Simulation summary

When the (11-23) surface of Sr3Mg2CdZn3Sb6 [P31m] is calculated with DFT-r2SCAN, the E_surf is 0.44 J/m².

When Be5GeAs2Se4 [P-4m2, #115] is calculated with a fit to the RPA's screening (on r2SCAN's bands), the inverse screening radius is 1.25 Å⁻¹.

When CuSnF6 [P-1, #2] is calculated with Boltzmann equation in the hybrid HSE06 (remark: without scattering by spins), the κ_L anisotropy (max/min) at 300 K from the HSE06 phonon BTE is 2.11, the lattice thermal conductivity along the least conductive direction at 300 K (BTE, HSE06) is 1.75 W/m-K and the Tr(κ_ph)/3 at 300 K at the HSE06 level is 2.8 W/m-K.

We ran DFT-r2SCAN on NaCu3O4 [Pm-3n, #223] (remark: the magnetic order is undecided) and found that its magnetic moment is 0.00 μB per atom.

We ran DFT-r2SCAN on Ru4Ga4Ge4Si [Cmce] and found that its shear modulus μ is 75 GPa and its Young's modulus is 195 GPa.

When BaLaThTe3 [P3m1, #156] is calculated with DFT-r2SCAN, the formation energy per atom is -1.68 eV per atom.

When Sb2Se5 [Ama2, #40] is calculated with r2SCAN+rVV10, the magnetic moment is 0.00 μB per atom.

We ran optB86b-vdW on RuTeSe [Pca21, #29] and found that its magnetic moment is 0.00 μB per atom.

When CuGaGe2P4 [I-42m, #121] is calculated with DFT-HSE06, the calculated smallest direct band-gap energy E_g,dir is 0.94 eV, the density is 4.29 g/cc and the energy relative to competing phases is 18 meV per atom.

We ran r2SCAN+U on NiTi(BO3)2 [R-3, #148] and found that its K_0 is 181 GPa.

When zincblende AlSb is calculated with r2SCAN's bands fitted to HSE06's (with spin-orbit coupling), the input bandgap (HSE06+SOC) is 1.56 eV.

We ran DFT-r2SCAN on LiZnGaSi3AsSe [R-3m, #166] and found that its shear modulus μ is 45 GPa and its Young's modulus is 111 GPa.

When Na3IrB [P4/nmm, #129] is calculated with r2SCAN, for the best-conducting or the mean polarisation (remark: above a zero of ε1 at 3.32 eV that is too damped to count), the energy of the first plasmon for the polarisation of highest conductivity or averaged over polarisations is 8.57 eV.

When the (010) surface of Be3AlPSe3 [Pmn21] is calculated with DFT-r2SCAN, the E_surf is 0.52 J/m².

When TaNbC2 [P63/mmc] is calculated with DFT-r2SCAN, the shear modulus μ is 218 GPa and the Young's modulus is 534 GPa.

When CuMg2Se6 [Pnnm, #58] is calculated with r2SCAN+rVV10, the K_0 is 60 GPa.